r2SCAN+rVV10 gives ZnAlPO (No. 29) a volume of 15 Å3/atom.